- NTi2Zn MAX phase, Bi dopant on a Ti site, 6.25% Bi substitution: r²SCAN+SOC density of states within about 0.4 eV of the Fermi level 0.449 states/eV per atom
- Bi2CuPd9 in P4/mmm, no. 123, Co dopant on a Pd site (site 4 of 4), 1/18 substitution: DFT (PBEsol) density of states within about 0.4 eV of the Fermi level 0.687 states/eV per atom, spin polarisation near the Fermi level -24.00 %, net spin moment of the cell 2.701 μB, largest spin moment on one atom 1.865 μB
- CoGeSi in F-43m, no. 216: DFT-LDA volume 13.1 Å³/atom
- AlAs2In2Sb in I-4m2, no. 119, (100) facet, t_film = 4.3 Å: HSE06 hybrid DFT mean distance to the nearest neighbour 2.541 Å, distance between the film's outermost nuclei 3.914 Å, shortest distance between two atoms 2.388 Å
- Co7Nb2, (001) slab, around 12 angstroms thick, outermost cobalt swapped out for copper: DFT (PBEsol) density of states within about 0.2 eV of the Fermi level 1.164 states/eV per atom, spin polarisation near the Fermi level -38.11 %, largest spin moment on one atom 0.938 μB
- Ba3Pd2Ag7 in R-3m: PET-MAD-S 1.6 (machine-learned potential) bulk modulus 59 GPa
- CoNiCuSi in F-43m, Ir substituting for Co, 1 in 8: HSE06 hybrid DFT (remark: doubtful) net spin moment of the cell 11.28 μB, largest spin moment on one atom 1.742 μB
- AgPtY2 in P4/mmm, no. 123, neutral antisite Ag on the Y sublattice, 32 atoms/cell: r2SCAN meta-GGA mean outward shift of the defect site's first shell of neighbours -0.010 Å, largest shift of a host atom 0.602 Å
- Rh2Ti2Y in I4/mmm, no. 139, neutral antisite Ti on the Rh sublattice, 25-atom supercell, elemental reference states: optB88-vdW (remark: doubtful: it includes the strain energy of another functional's geometry) formation energy 2.60 eV
- HfZr2 in P-62m, no. 189, Ta dopant on a Zr site (next to 6 Hf and 6 Zr), 25% Ta substitution: AM05 density of states within about 0.4 eV of the Fermi level 1.196 states/eV per atom
- Ge3Si8Sn3 in R3m, no. 160, neutral Ge monovacancy (site 1 of 3), 42-atom supercell, elemental reference states: r2SCAN meta-GGA formation energy 3.76 eV
- Au6MgZr in C2/m, no. 12, Ti dopant on a Zr site, 1/4 substitution: HSE06 hybrid DFT substitution energy 0.86 eV